Calculated properties

the gas-phase dissociative electron attachment e⁻ + ZrCpMe3 → ZrCpMe2 + CH3⁻
functional: ωB97M-V//ωB97X-D3(BJ)
remark: not checked against measurements
thermodynamic energy threshold E_thr at 0 K: 3.04 eV

gas-phase dissociative electron attachment e⁻ + GaMe2(NSi2H6) → GaMe(NSi2H6)⁻ + CH3
functional: PBE0-D3(BJ)//ωB97X-D3(BJ)
remark: not checked against measurements
thermodynamic energy threshold E_thr at 0 K: 1.43 eV

gas-phase dissociative electron attachment e⁻ + SiH3(iPr-amd) → SiH2(iPr-amd) + H⁻, iPr-amd: N,N'-diisopropylacetamidinato
functional: B2GP-PLYP-D3(BJ)//ωB97X-D3(BJ)
remark: not checked against measurements
thermodynamic energy threshold E_thr at 0 K: 3.16 eV

gas-phase ion-pair formation e⁻ + SiF2(OtBu) → SiF(OtBu)⁺ + F⁻ + e⁻
functional: PBE0-D3(BJ)//ωB97X-D3(BJ)
remark: not checked against measurements
thermodynamic energy threshold E_thr at 0 K: 10.22 eV

gas-phase dissociative ionization e⁻ + HNEt2 → NHEt⁺ (rearranged) + C2H5 + 2 e⁻, parent molecule: diethylamine
functional: PBE0-D3(BJ)//ωB97X-D3(BJ)
thermodynamic energy threshold E_thr at 0 K: 8.70 eV

gas-phase EI fragmentation pathway LaCl2(NCO) + e⁻ → [LaCl2]⁺ + NCO + 2e⁻
functional: r²SCAN-D4//ωB97X-D3(BJ)
remark: not checked against measurements
thermodynamic energy threshold E_thr at 0 K: 11.01 eV

gas-phase dissociative electron attachment e⁻ + OsCp2 → OsCp⁻ + Cp
functional: PBE0-D3(BJ)//ωB97X-D3(BJ)
remark: not checked against measurements; a ground state's spin is unsure
thermodynamic energy threshold E_thr at 0 K: 5.92 eV

ion-pair production in the gas phase (e + OsO2Cl → OsO2⁺ + Cl⁻ + e)
functional: PBE0-D3(BJ)//ωB97X-D3(BJ)
remark: not checked against measurements
thermodynamic energy threshold E_thr at 0 K: 10.57 eV

ion-pair production in the gas phase (e + RuCl3 → RuCl2⁺ + Cl⁻ + e)
functional: ωB97M-V//ωB97X-D3(BJ)
remark: not checked against measurements
thermodynamic energy threshold E_thr at 0 K: 8.48 eV

ion-pair production in the gas phase (e + AlH2(OH2) → AlH(OH2)⁺ + H⁻ + e)
functional: ωB97M-V//ωB97X-D3(BJ)
remark: not checked against measurements
thermodynamic energy threshold E_thr at 0 K: 8.26 eV

gas-phase dissociative ionization e⁻ + BMe(OMe) → BMe⁺ + OCH3 + 2 e⁻
functional: CCSD(T)//ωB97X-D3(BJ)
remark: not checked against measurements
thermodynamic energy threshold E_thr at 0 K: 13.46 eV

gas-phase EI fragmentation pathway IrBr2 + e⁻ → IrBr + Br⁺ + 2e⁻
functional: PBE0-D3(BJ)//ωB97X-D3(BJ)
remark: not checked against measurements; includes a large, rough spin-orbit shift
thermodynamic energy threshold E_thr at 0 K: 15.24 eV